Calculated properties

formula, case, theory, remark, piezoelectric constant d31 [pm/V], piezoelectric constant d15 [pm/V]
"calcium- and niobium-codoped wurtzite GaN, with 25% and 12.5% of cation sites occupied, respectively", "single-domain, fully relaxed Ga₃₀Ca₁₂Nb₆N₄₈ supercell, one special quasi-random structure", HSE06 hybrid DFT, the same calculation in r2SCAN+rVV10 missed its lab check, -2.5, -6.9